Simulation summary

r2SCAN+rVV10 gives NbNi2TeSe (Pnma) a Te 5p electron count per atom (filled states) of 4.2, an occupied Te 5p band centre relative to EF of -3.88 eV, a Se 4p electron count per atom (filled states) of 4.4 and an occupied Se 4p band centre relative to EF of -3.81 eV.